{"formula": "the gas-phase dissociative electron attachment e⁻ + PtCl(CO)2 → Pt(CO)2⁻ + Cl", "xc": "CCSD(T)//ωB97X-D3(BJ)", "remark": "not checked against measurements", "thermochemical threshold energy at 0 K [eV]": 1.10}
{"formula": "second transition state in the aqueous oxidation of the Si-Si bond of SiF-Si under the dimer of a nine-atom cage cut from Si(100) and capped with H (a cluster model of silicon) by HO2⁻", "case": "3 further explicit waters, etchant at 1 mol/L, multistep oxidation; at this point: Si-O forms, Si-Si breaks and O-O breaks", "xc": "ωB97M-V/SMD//B3LYP-D4", "Si-Si Wiberg bond order (bond to the leaving group)": 0.65, "intrinsic atomic orbital charge on the central Si [e]": 0.86, "intrinsic atomic orbital charge on the leaving Si [e]": 0.14}
{"formula": "solid Zr(C7H7)2Cl2 (C7H7 has SMILES C=Cc1cc[cH-]c1)", "case": "molecular crystal, space group C2/c, 2 formula units per primitive cell", "xc": "rev-vdW-DF2", "density [g/cm³]": 1.729, "lattice constant along the unique axis [Å]": 6.593, "lowest optical phonon wavenumber at Γ [cm-1]": 19}
{"formula": "WCl6 adsorbed on α-quartz SiO2(0001) with 9.7 geminal silanols per nm²", "case": "coverage 0.70 per nm², intact", "xc": "r2SCAN+rVV10", "remark": "this method missed its lab check", "adsorption energy (negative if bound) [eV]": -0.44}